Q: What does isotropic Eliashberg theory in r2SCAN give for Ti3GaC2 in P63/mmc?
A: The superconducting temperature by isotropic Eliashberg theory in r2SCAN, with any correction for spin-orbit coupling is 0.0 K.

Q: What does isotropic Eliashberg theory in r2SCAN give for cubic Nb3Al2C in #213?
A: The superconducting temperature by isotropic Eliashberg theory in r2SCAN, with any correction for spin-orbit coupling is 0.0 K.

Task: estimate the isotropic Eliashberg theory in r2SCAN result for Sc4ZrN4 in I4/m.
Answer: superconducting temperature by isotropic Eliashberg theory in r2SCAN, with any correction for spin-orbit coupling 0.0 K

Task: estimate the Eliashberg theory (on r2SCAN's linear response, with PBEsol's spin-orbit correction) result for Ta2Be3Zn in R-3m (spin-orbit: if heavy).
Answer: superconducting temperature by isotropic Eliashberg theory in r2SCAN, with any correction for spin-orbit coupling 0.0 K, superconducting temperature by anisotropic Eliashberg theory in r2SCAN, with any correction for spin-orbit coupling 0.0 K, electron-phonon coupling λ 0.30, logarithmic mean energy of the phonons that couple in r2SCAN, with any correction for spin-orbit coupling 23.7 meV, Sommerfeld coefficient γ in r2SCAN, with any correction for spin-orbit coupling 7.02 mJ/(mol K²) and product of λ and the phonons' mean square energy in r2SCAN, with any correction for spin-orbit coupling 329 meV²

Task: estimate the isotropic Eliashberg theory in r2SCAN result for monoclinic Ca5Rh2 in #15.
Answer: superconducting temperature by isotropic Eliashberg theory in r2SCAN, with any correction for spin-orbit coupling 0.0 K

Q: What does isotropic Eliashberg theory in r2SCAN give for Ba4LaO5 in I4?
A: The superconducting temperature by isotropic Eliashberg theory in r2SCAN, with any correction for spin-orbit coupling is 0.0 K.

Task: estimate the isotropic Eliashberg theory in r2SCAN result for tetragonal Ni2Si in #139.
Answer: superconducting temperature by isotropic Eliashberg theory in r2SCAN, with any correction for spin-orbit coupling 0.0 K

Task: estimate the Eliashberg theory (on r2SCAN's linear response, with PBEsol's spin-orbit correction) result for rhombohedral LaPt6B2 in #166 (spin-orbit: if heavy).
Answer: superconducting temperature by isotropic Eliashberg theory in r2SCAN, with any correction for spin-orbit coupling 0.2 K, superconducting temperature by anisotropic Eliashberg theory in r2SCAN, with any correction for spin-orbit coupling 0.2 K, electron-phonon coupling λ in r2SCAN, with any correction for spin-orbit coupling 0.39, logarithmic mean energy of the phonons that couple in r2SCAN, with any correction for spin-orbit coupling 13.4 meV, Sommerfeld coefficient γ in r2SCAN, with any correction for spin-orbit coupling 10.84 mJ/(mol K²) and London penetration depth without defects in r2SCAN, with any correction for spin-orbit coupling 59 nm

Q: What does isotropic Eliashberg theory in r2SCAN give for Pd3Zn4 in Immm?
A: The superconducting temperature by isotropic Eliashberg theory in r2SCAN, with any correction for spin-orbit coupling is 0.0 K.

Task: estimate the isotropic Eliashberg theory in r2SCAN result for orthorhombic Sc3GeS2 in #71.
Answer: superconducting temperature by isotropic Eliashberg theory in r2SCAN, with any correction for spin-orbit coupling 0.0 K

Task: estimate the isotropic Eliashberg theory in r2SCAN result for tetragonal Pd2Ge in #139.
Answer: superconducting temperature by isotropic Eliashberg theory in r2SCAN, with any correction for spin-orbit coupling 0.0 K

Q: What does isotropic Eliashberg theory in r2SCAN give for trigonal BaSi2 in P-3m1?
A: The superconducting temperature by isotropic Eliashberg theory in r2SCAN, with any correction for spin-orbit coupling is 0.1 K.

Q: What does isotropic Eliashberg theory in r2SCAN give for orthorhombic La6ZnSi2 in #40 (spin-orbit: if heavy)?
A: The superconducting temperature by isotropic Eliashberg theory in r2SCAN, with any correction for spin-orbit coupling is 7.7 K.

Task: estimate the isotropic Eliashberg theory in r2SCAN result for cubic LaIn3 in #221 (spin-orbit: if heavy).
Answer: superconducting temperature by isotropic Eliashberg theory in r2SCAN, with any correction for spin-orbit coupling 1.4 K

Task: estimate the isotropic Eliashberg theory in r2SCAN result for tetragonal Sc2RuCd in #123.
Answer: superconducting temperature by isotropic Eliashberg theory in r2SCAN, with any correction for spin-orbit coupling 0.0 K

Task: estimate the isotropic Eliashberg theory in r2SCAN result for cubic Ni2Zn3Ge in #227.
Answer: superconducting temperature by isotropic Eliashberg theory in r2SCAN, with any correction for spin-orbit coupling 0.0 K

Q: What does isotropic Eliashberg theory in r2SCAN give for tetragonal ScZr4N4 in #87?
A: The superconducting temperature by isotropic Eliashberg theory in r2SCAN, with any correction for spin-orbit coupling is 10.4 K.

Task: estimate the isotropic Eliashberg theory in r2SCAN result for MgTi3N4 in Cmmm.
Answer: superconducting temperature by isotropic Eliashberg theory in r2SCAN, with any correction for spin-orbit coupling 5.6 K

Task: estimate the isotropic Eliashberg theory in r2SCAN result for In in I4/mmm.
Answer: superconducting temperature by isotropic Eliashberg theory in r2SCAN, with any correction for spin-orbit coupling 4.2 K